{"formula": "Sn3S5Se", "sg": "R3", "case": "sheet, 2 layers", "xc": "HSE06@PBE", "remark": "doubtful", "electron affinity χ [eV]": 5.13}
{"formula": "Ga₃Al₂NP₄(112̄0)", "sg": "No. 160", "case": "t_film = 5.6 Å", "xc": "PBE", "electron affinity χ [eV]": 4.82}
{"formula": "ordered GaAs₀.₇₅Sb₀.₂₅(010)", "sg": "No. 8", "case": "t_film = 4.1 Å", "xc": "PBEsol", "electron affinity χ [eV]": 3.80}
{"formula": "ordered Sn₀.₂₅Si₀.₂₅Ge₀.₅(100)", "sg": "No. 31", "case": "hydrogen-terminated film, 10.3 Å thick", "xc": "PBE+D3(BJ)", "electron affinity χ [eV]": 3.55}
{"formula": "Ga₂AlNP₂(112̄0)", "sg": "No. 156", "case": "t_film = 3.6 Å", "xc": "PBE+D3(BJ)", "electron affinity χ [eV]": 3.54}
{"formula": "ordered Zr₀.₅Ti₀.₅O₂(001)", "sg": "No. 4", "case": "t_film = 5.1 Å", "xc": "vdW-DF-cx", "electron affinity χ [eV]": 1.70}
{"formula": "ordered Mg₀.₅Zn₀.₅O(112̄0)", "sg": "No. 156", "case": "t_film = 8.2 Å", "xc": "PBEsol", "electron affinity χ [eV]": 3.65}
{"formula": "CdZn2SSe2", "sg": "P3m1", "case": "(11-20) surface, 10.1 Å film", "xc": "PBEsol", "electron affinity χ [eV]": 4.09}
{"formula": "zinc-blende AlAs", "sg": "F-43m", "case": "(110) surface, 8.1 Å film", "xc": "vdW-DF-C09", "electron affinity χ [eV]": 4.14, "observed": "AlAs (zincblende, F-43m): electron affinity = 3.5 eV (298 K)"}
{"formula": "SnSi₂(101)", "sg": "No. 141", "case": "hydrogen-terminated film, 4.0 Å thick", "xc": "r2SCAN", "electron affinity χ [eV]": 3.43}
{"formula": "Hf₂Sn₂Se₃S₅", "sg": "No. 8", "case": "2D slab, layer number N = 1", "xc": "PBE+D3(BJ)", "remark": "doubtful", "electron affinity χ [eV]": 6.15}
{"formula": "r-BN", "sg": "R3m", "case": "sheet, 2 layers", "xc": "LDA", "remark": "doubtful", "electron affinity χ [eV]": 2.03, "observed": "BN (cubic, F-43m): electron affinity = -0.3 eV"}
{"formula": "Ba₂S₃(110)", "sg": "No. 109", "case": "t_film = 6.5 Å", "xc": "HSE06", "electron affinity χ [eV]": 1.88}
{"formula": "Li₂GaAlO₄(010)", "sg": "No. 12", "case": "t_film = 5.7 Å", "xc": "revPBE+D3(BJ)", "electron affinity χ [eV]": 3.09}
{"formula": "ordered W₀.₅Mo₀.₅Te₂", "sg": "No. 8", "case": "2D slab, 3 monolayers", "xc": "r2SCAN+rVV10", "remark": "doubtful", "electron affinity χ [eV]": 3.95}
{"formula": "2H-Si(101̄1)", "case": "hydrogen-terminated film, 10.3 Å thick", "xc": "PBEsol", "electron affinity χ [eV]": 3.86}
{"formula": "beta-Sn₃N₄(0001)", "sg": "No. 176", "case": "t_film = 3.5 Å", "xc": "r2SCAN", "electron affinity χ [eV]": 4.73}
{"formula": "WMo₂S₄Te₂", "case": "2D slab", "xc": "PBEsol", "electron affinity χ [eV]": 3.75}
{"formula": "rock-salt RbBr(110)", "sg": "No. 225", "case": "t_film = 19.4 Å", "xc": "PBE+D3", "electron affinity χ [eV]": 1.63}
{"formula": "NaLiS2", "sg": "C2/m", "case": "(010) surface, 11.4 Å film", "xc": "LDA", "electron affinity χ [eV]": 3.76}
{"formula": "stannite Cu₂CdGeSe₄(100)", "sg": "No. 121", "case": "t_film = 8.6 Å", "xc": "PBEsol", "electron affinity χ [eV]": 4.76}
{"formula": "Sn₃GeN₂Br₂", "case": "2D slab", "xc": "PBE", "remark": "doubtful", "electron affinity χ [eV]": 4.65}
{"formula": "KGdO₂(112̄0)", "sg": "No. 166", "case": "t_film = 5.2 Å", "xc": "PBEsol", "electron affinity χ [eV]": 1.62}
{"formula": "ordered Hf₀.₅Zr₀.₅O₂(010)", "sg": "No. 11", "case": "t_film = 7.1 Å", "xc": "PBE", "electron affinity χ [eV]": 2.20}
{"formula": "CdS", "case": "(112̄0)-oriented film, approximately 8 Å thick, with Se on the outermost S sites", "xc": "PBE", "electron affinity χ [eV]": 3.94}
{"formula": "Zn₂Ti₃O₈(0001)", "sg": "No. 166", "case": "t_film = 14.1 Å", "xc": "RPBE", "electron affinity χ [eV]": 4.03}
{"formula": "ordered AlTe₀.₅Se₀.₅", "case": "2D slab", "xc": "HSE03", "remark": "doubtful", "electron affinity χ [eV]": 3.54}
{"formula": "rock-salt TlI(001)", "case": "t_film = 3.6 Å", "xc": "HSE06", "electron affinity χ [eV]": 2.30, "observed": "TlI (Cmcm): electron affinity = 3 eV (p-type)"}
{"formula": "hexagonal LaCl₃(0001)", "case": "t_film = 6.6 Å", "xc": "PBE", "electron affinity χ [eV]": 3.60}
{"formula": "ordered Mg₀.₇₅Cd₀.₂₅O(010)", "sg": "No. 12", "case": "t_film = 7.7 Å", "xc": "PBE", "electron affinity χ [eV]": 3.77}
{"formula": "MgHgZnS₃(112̄0)", "sg": "No. 156", "case": "t_film = 4.0 Å", "xc": "PBEsol", "electron affinity χ [eV]": 3.59}
{"formula": "baddeleyite (ZrO₂)", "case": "(010) facet, t_film = 7.9 Å", "xc": "PBE", "electron affinity χ [eV]": 1.67, "observed": "ZrO2 (phase not stated): electron affinity = 2.4 eV"}